First-principles data

| compound | space group | method | formation enthalpy [eV atom⁻¹] |
|---|---|---|---|
| ScHf2NbGe8 | Imm2 | r²SCAN | -0.44 |
| Sc2HfO5 | Cmcm | HSE | -3.70 |
| Be2HfZrTe2 | Amm2 | r2SCAN+rVV10 | -0.71 |
| B3ON2F | Cc | r2SCAN+rVV10 | -1.97 |
| Li2Sn3Br8 | C2/m | HSEsol | -1.03 |
| KNaLa4Ge2Te3 | P3m1 | r²SCAN | -1.33 |
| In2VO4(AsO4) | Pmc2_1 | r²SCAN | -1.93 |
| CsNbB2O6 | Pmn2_1 | r²SCAN | -2.71 |
| GeTa2O6 | Cc | r²SCAN | -2.68 |
| Rb2Rh2Cu4P5 | I4/mmm | r²SCAN | -0.46 |
| KLiIn2S4 | I-42m | r2SCAN+rVV10 | -1.02 |
| RbSm2CuS4 | Cmcm | r²SCAN | -1.91 |